First-principles data

formula	symmetry	theory	result	measured
CaErGa	Pnma, no. 62	r2SCAN meta-GGA	direction-averaged CLTE at 300 K (full QHA with r2SCAN) 13.5 10⁻⁶/K; percentage of the positive CTE contribution offset by negative-Grüneisen modes at 300 K (r2SCAN) 17 %; adiabatic temperature rise per unit pressure at 300 K from r2SCAN 8.2 K/GPa	-
AlB2-type MgB2	P6/mmm	r2SCAN meta-GGA	direction-averaged CLTE at 300 K (full QHA with r2SCAN) 8.8 10⁻⁶/K; magnitude of negative relative to positive mode contributions to the thermal expansion coefficient at 300 K (r2SCAN) 0.0 %	linear thermal expansion coefficient 8.1 10⁻⁶/K
Na4MgBi2	R3m	r2SCAN+rVV10, fully quasi-harmonic	direction-averaged CLTE at 300 K (full QHA with r2SCAN) 43.8 10⁻⁶/K	-
TmIr3B2	P6/mmm, no. 191	r2SCAN meta-GGA	direction-averaged CLTE at 300 K (full QHA with r2SCAN) 10.2 10⁻⁶/K; percentage of the positive CTE contribution offset by negative-Grüneisen modes at 300 K (r2SCAN) 0.0 %	-
TaNiSi	Pnma, no. 62	r2SCAN meta-GGA	direction-averaged CLTE at 300 K (full QHA with r2SCAN) 7.4 10⁻⁶/K; percentage of the positive CTE contribution offset by negative-Grüneisen modes at 300 K (r2SCAN) 0.0 %; mean linear CTE (300–1000 K) mismatch with 8 × 10⁻⁶/K (r2SCAN) 0.1 10⁻⁶/K	-
ThRuSi3	I4mm, no. 107	r2SCAN meta-GGA	direction-averaged CLTE at 300 K (full QHA with r2SCAN) 8.4 10⁻⁶/K; magnitude of negative relative to positive mode contributions to the thermal expansion coefficient at 300 K (r2SCAN) 0.0 %	-
Zn5I2O12	R-3	r2SCAN meta-GGA	direction-averaged CLTE at 300 K (full QHA with r2SCAN) 10.5 10⁻⁶/K; percentage of the positive CTE contribution offset by negative-Grüneisen modes at 300 K (r2SCAN) 0.0 %; absolute deviation of the average CLTE at 300 K from 17 × 10⁻⁶/K, calculated with r²SCAN 7.2 10⁻⁶/K	-
LuCoC2	Amm2, no. 38	r2SCAN meta-GGA	direction-averaged CLTE at 300 K (full QHA with r2SCAN) 7.5 10⁻⁶/K; percentage of the positive CTE contribution offset by negative-Grüneisen modes at 300 K (r2SCAN) 0.0 %	-
Li5NdB16O28	P1	r2SCAN meta-GGA	direction-averaged CLTE at 300 K (full QHA with r2SCAN) 7.9 10⁻⁶/K; percentage of the positive CTE contribution offset by negative-Grüneisen modes at 300 K (r2SCAN) 1 %	-
Ca4TiGe3N8	P-4, no. 81	r2SCAN meta-GGA	direction-averaged CLTE at 300 K (full QHA with r2SCAN) 6.0 10⁻⁶/K; percentage of the positive CTE contribution offset by negative-Grüneisen modes at 300 K (r2SCAN) 3 %; minimum axial CTE at 300 K (r2SCAN) 2.4 10⁻⁶/K	-
LaRhSi3	I4mm, no. 107	r2SCAN meta-GGA	direction-averaged CLTE at 300 K (full QHA with r2SCAN) 10.1 10⁻⁶/K; magnitude of negative relative to positive mode contributions to the thermal expansion coefficient at 300 K (r2SCAN) 0.0 %	-
filled skutterudite LaFe4P12	-	r2SCAN meta-GGA	direction-averaged CLTE at 300 K (full QHA with r2SCAN) 7.6 10⁻⁶/K; magnitude of negative relative to positive mode contributions to the thermal expansion coefficient at 300 K (r2SCAN) 0.0 %	-
Ni3B	Pnma	r2SCAN meta-GGA	direction-averaged CLTE at 300 K (full QHA with r2SCAN) 10.4 10⁻⁶/K; percentage of the positive CTE contribution offset by negative-Grüneisen modes at 300 K (r2SCAN) 0.0 %	-
MgTcP	P4/nmm	r2SCAN meta-GGA	direction-averaged CLTE at 300 K (full QHA with r2SCAN) 9.0 10⁻⁶/K; percentage of the positive CTE contribution offset by negative-Grüneisen modes at 300 K (r2SCAN) 0.0 %	-
WC-type ZrTe	-	r2SCAN+D4, fully quasi-harmonic	direction-averaged CLTE at 300 K (full QHA with r2SCAN) 8.9 10⁻⁶/K	-
Tm3ScNi8Sn4	Pmm2, no. 25	r2SCAN meta-GGA	direction-averaged CLTE at 300 K (full QHA with r2SCAN) 12.8 10⁻⁶/K; percentage of the positive CTE contribution offset by negative-Grüneisen modes at 300 K (r2SCAN) 0.0 %	-